First-principles data

formula & space group & case & theory & remark & result \\
\hline
(20$\bar{1}$) monoclinic Fe$_{8}$Co$_{2}$Ga surface & C2/m & - & DFT-r2SCAN & - & work function 4.6 eV \\
(130) orthorhombic Zr$_{4}$SiC$_{2}$ surface & Cmcm & - & RPBE & - & adsorption energy of N by RPBE -1.86 eV \\
(11$\bar{2}$1) hexagonal EuZn$_{5}$ surface & P6/mmm & - & DFT-r2SCAN & - & adsorption energy of whole NH3 in r2SCAN -0.90 eV \\
(111) L12 Cu$_{3}$Al surface & Pm$\bar{3}$m & - & RPBE & on (111), C next to Cu, O to Al and Cu & barrier to splitting gaseous CO2 in RPBE 1 eV; energy of CO2's fragments side by side in RPBE 0.31 eV; transition-state energy for splitting CO2 in RPBE 1.00 eV \\
trigonal Ga$_{36}$SbN$_{35}$ & P3m1 & - & r2SCANh & - & volume 12 Å³ per atom \\
monoclinic Sr$_{3}$Si$_{2}$As$_{4}$ & C2/c & - & DFT-r2SCAN & - & electronic permittivity by r2SCAN 8.43 \\
monoclinic BaPd$_{5}$Si$_{12}$ & C2/m & - & DFT-r2SCAN & - & shear modulus 51 GPa; Young's modulus 133 GPa \\
LaNiZn4 & P-6m2 & - & DFT-r2SCAN & - & shear modulus 42 GPa; Young's modulus 109 GPa \\
tetragonal HfPd$_{12}$Sn$_{3}$ & P4/mmm & - & DFT-r2SCAN & - & volume 16 Å³ per atom \\
orthorhombic PdBe$_{2}$ & Fddd & - & DFT-r2SCAN & - & energy of the cheapest swap of two unlike atoms 1.69 eV \\
monoclinic PaSbO$_{5}$ & C2/c & - & DFT-r2SCAN & - & electronic permittivity by r2SCAN 4.30 \\
rhombohedral Ag$_{2}$TiTeO$_{6}$ & R3 & - & r2SCAN+rVV10 & - & bulk modulus 117 GPa \\
tetragonal Ag$_{2}$InBSe$_{4}$ & I$\bar{4}$ & Co interstitial & r2SCAN, against HSE06's band edges & - & defect's donor level, below the conduction-band bottom 0.34 eV; defect's deepest level, from the nearer band edge 0.36 eV \\
orthorhombic Ba$_{4}$P$_{2}$O & Cmce & - & r2SCAN+rVV10 & - & net moment 0.0 μB per atom \\
(010) monoclinic Mg$_{3}$SeS$_{2}$ surface & Cc & - & RPBE & - & adsorption energy of H by RPBE 1.92 eV \\
Rb2CuTaS4 & Fddd & (011) surface & r2SCAN+rVV10 & - & surface energy 0.2 J/m² \\